Computed values

1. monoclinic Ag2In5 (C2/m, no. 12): LDA (remark: doubtful: it includes the strain energy of another functional's geometry) E_form 0.0 eV atom⁻¹